First-principles data

Q: What does PBE give for LiCrTeS (I41md)?
A: The density is 4.75 g/cc, the ΔE vs. competing phases is 61 meV/atom and the crystal binding energy relative to isolated atoms is 3.51 eV/atom.

Q: What does r2SCAN+rVV10 give for Au2Cl6Re (P2/c)?
A: The density is 5.99 g/cc, the ΔE vs. competing phases is 25 meV/atom and the crystal binding energy relative to isolated atoms is 3.23 eV/atom.

Q: What does r2SCAN give for Ca2CoO5Tc (Pnma)?
A: The density is 4.64 g/cc, the ΔE vs. competing phases is 52 meV/atom and the crystal binding energy relative to isolated atoms is 5.54 eV/atom.

Q: What does r2SCAN give for Co3Ge (Pm-3m)?
A: The density is 8.92 g/cc and the density of states at the Fermi energy is 0.69 per eV per atom.

Task: estimate the r2SCAN result for Ca3NSi (Pm-3m).
Answer: density 2.46 g/cc, ΔE vs. competing phases 78 meV/atom, crystal binding energy relative to isolated atoms 3.89 eV/atom and density of states at the Fermi energy 0.58 per eV per atom

Task: estimate the r2SCAN+U result for VF4 (I41md).
Answer: density 3.40 g/cc and ΔE vs. competing phases 17 meV/atom
Experiment gives VF4 (P21/m) a density of 3.15 g/cm³.

Q: What does r2SCAN+rVV10 give for RbZnSb (P63/mmc)?
A: The density is 4.59 g/cc and the crystal binding energy relative to isolated atoms is 2.26 eV/atom.

Q: What does r2SCAN give for KCN (potassium cyanide) (R3m)?
A: The density is 1.56 g/cc, the ΔE vs. competing phases is 127 meV/atom and the crystal binding energy relative to isolated atoms is 4.79 eV/atom.
In experiments on KCN (Fm-3m), the density is 1.553 g/cm³.